DFT results

Compound & Symmetry & Case & Functional & Remark & ΔE$_{rxn}$ per atom removed (overall reaction) [eV] \\
\hline
bulk crystalline MgF$_{2}$ & P42/mnm & etch reaction MgF2(s) + 2 HCOOH(g) → Mg(HCOO)2(g) + 2 HF(g) & ωB97M-V//r2SCAN+rVV10 & only r2SCAN+rVV10 has a lab check's verdict & 3.33 \\
GaF$_{3}$(01-12) plus one GaF$_{3}$ unit & - & reaction Ga* + 3 F* + 2 HCl(g) → GaFCl2(g) + 2 HF(g) at the added Ga atom (originally bonded to 6 F), surface area of 2.01 nm² per cell & r2SCAN+rVV10 & this method missed its lab check on which materials etch & 2.20 \\
amorphous HfO$_{2}$ with 6.7×10¹⁴ F atoms/cm² & - & reaction Hf* + 4 F* + 2 CH4(g) → Hf vacancy + HfF2(CH3)2(g) + 2 HF(g) at a top Hf atom (originally bonded to 5 F and 1 O), surface area of 1.19 nm² per cell & HSE06-D3(BJ)//r2SCAN+rVV10 & r2SCAN+rVV10 missed its lab check on which materials etch; one patch of a glass that a learned potential made; the surface is metastable, as it has a lower form & 8.43 \\
bulk crystalline MgCl$_{2}$ & R-3m & etch reaction MgCl2(s) + DME(g) → MgCl2(DME)(g) (DME = 1,2-dimethoxyethane) & HSE06-D3(BJ)//r2SCAN+rVV10 & only r2SCAN+rVV10 has a lab check's verdict & 0.98 \\
α-AlF$_{3}$(01-12), 5c site & - & reaction Al* + 3 F* + 2 CH3CN(g) → Al vacancy + AlF3(CH3CN)2(g) at a top Al atom (originally bonded to 5 F), surface area of 1.92 nm² per cell & HSE06-D3(BJ)//r2SCAN+rVV10 & not checked against measurements & 3.39 \\
β-ZrF4(100) & - & reaction Zr* + 4 F* + HCOOH(g) → Zr vacancy + ZrF3(HCOO)(g) + HF(g) at a top Zr atom (originally bonded to 6 F), 1.54 nm² cell & RPBE//r2SCAN+rVV10 & r2SCAN+rVV10 missed its lab check on which materials etch & 1.09 \\
fluorinated bixbyite In$_{2}$O$_{3}$(111), F areal density 3.4 × 10¹⁴ cm⁻² & - & reaction In* + 3 F* + 3 Sn(acac)2(g) → In vacancy + In(acac)3(g) + 3 SnF(acac)(g) at a top In atom (originally bonded to 3 O and 3 F), surface area of 1.78 nm² per cell & RPBE//r2SCAN+rVV10 & r2SCAN+rVV10 missed its lab check on which materials etch & 1.53 \\
InF$_{3}$(01-12) surface & - & reaction In* + 3 F* + 3 HBr(g) → In vacancy + InBr3(g) + 3 HF(g) at a top In atom (originally bonded to 6 F), surface area of 1.17 nm² per cell & HSE06-D3(BJ)//r2SCAN+rVV10 & r2SCAN+rVV10 missed its lab check on which materials etch & 2.06 \\